Q: What does r2SCAN give for the (010) surface of Sr2Pt3 (Cmce)?
A: The surface energy is 0.85 J/m2.

Task: estimate the r2SCAN result for a (211) slab of dzharkenite (FeSe2) (spin-unpolarized) (remark: may be polar).
Answer: surface energy 1.11 J/m2

Task: estimate the r2SCAN result for a (101)-oriented BaB4S7 surface (Pmn21) (remark: may be polar).
Answer: surface energy 0.53 J/m2

Task: estimate the r2SCAN+rVV10 result for a (001)-oriented Li2HgSiSe4 surface (I-42m).
Answer: surface energy 0.49 J/m2

Task: estimate the r2SCAN result for the (111) surface of Hf2Sn (I4/mcm).
Answer: surface energy 1.55 J/m2

Task: estimate the r2SCAN+rVV10 result for a (311)-oriented Zr2Pd surface (Fd-3m).
Answer: surface energy 2.03 J/m2

Task: estimate the r2SCAN+rVV10 result for a (211)-oriented V surface (Pm-3n).
Answer: surface energy 3.02 J/m2
As measured, V (bcc, Im-3m) has a mean surface energy of 2.5 J/m².

Task: estimate the r2SCAN result for the (11-20) surface of Nb4Au (R-3m).
Answer: surface energy 2.03 J/m2

Q: What does r2SCAN give for the (061) surface of TaWB (Cmcm)?
A: The surface energy is 3.67 J/m2.

Q: What does r2SCAN+rVV10 give for a (101)-oriented KRhCd3 surface (Imma)?
A: The surface energy is 0.69 J/m2.

Q: What does r2SCAN give for the (120) surface of perovskite NaSbO3 (Pnma)?
A: The surface energy is 1.43 J/m2.

Task: estimate the r2SCAN result for the (010) surface of Ca2TaMoO6 (P21/m).
Answer: surface energy 1.40 J/m2

Q: What does r2SCAN+rVV10 give for a (02-21)-oriented Ir3AsSe7 surface (R3) (remark: may be polar)?
A: The surface energy is 1.33 J/m2.

Q: What does r2SCAN give for the (0001) surface of Hf2Ni3Si (R-3m) (no spin)?
A: The surface energy is 2.17 J/m2.

Q: What does r2SCAN give for a (201)-oriented LuOsB2 surface (Pnma)?
A: The surface energy is 2.49 J/m2.

Task: estimate the r2SCAN+rVV10 result for a (10-1)-oriented Ba2LaAg5S6 surface (C2/m).
Answer: surface energy 0.66 J/m2

Task: estimate the r2SCAN result for a (30-31)-oriented ScMnSi surface (P-62m).
Answer: surface energy 1.80 J/m2

Q: What does r2SCAN give for a (211)-oriented Ba16PrAg8Sc7O32 surface (I4/mmm)?
A: The surface energy is 0.89 J/m2.

Q: What does r2SCAN give for a (0001)-oriented Mg2Mn2Nb2O9 surface (P-3c1)?
A: The surface energy is 0.95 J/m2.

Q: What does r2SCAN give for a (105)-oriented CaHg3Sn surface (I4mm) (remark: perhaps lowered by a distortion)?
A: The surface energy is 0.27 J/m2.

Q: What does r2SCAN give for a (110)-oriented brownmillerite-type Ca2MnGaO5 surface (Ima2)?
A: The surface energy is 1.27 J/m2.

Task: estimate the r2SCAN result for a (331)-oriented Nb3W surface (Fm-3m).
Answer: surface energy 2.68 J/m2

Task: estimate the r2SCAN result for a (115)-oriented TcFe4 surface (Fmmm).
Answer: surface energy 2.51 J/m2

Task: estimate the r2SCAN+rVV10 result for a (101)-oriented Tl3PbBi surface (C2/m).
Answer: surface energy 0.46 J/m2

Q: What does r2SCAN give for a (102)-oriented ordered Ta0.5Nb0.5VNi surface (Amm2) (spin-unpolarized)?
A: The surface energy is 2.86 J/m2.

Q: What does r2SCAN give for the (100) surface of Ti7WN8 (Fm-3m)?
A: The surface energy is 1.44 J/m2.

Q: What does r2SCAN+rVV10 give for a (310)-oriented ordered InAs0.75P0.25 surface (P-43m)?
A: The surface energy is 0.87 J/m2.

Q: What does r2SCAN+rVV10 give for a (210)-oriented Cs3PdBr5 surface (P4/mbm)?
A: The surface energy is 0.24 J/m2.

Q: What does r2SCAN give for a (331)-oriented Ni7BeSi16 surface (Fm-3m) (spin-unpolarized)?
A: The surface energy is 1.23 J/m2.

Q: What does vdW-DF-cx give for a (0001)-oriented PtTe surface (R-3m)?
A: The surface energy is 0.35 J/m2.

Task: estimate the r2SCAN result for a (110)-oriented Nb6OsAl surface (Pm-3).
Answer: surface energy 2.81 J/m2

Task: estimate the r2SCAN+rVV10 result for the (010) surface of Pb7ZnTi12O32 (Cm).
Answer: surface energy 1.26 J/m2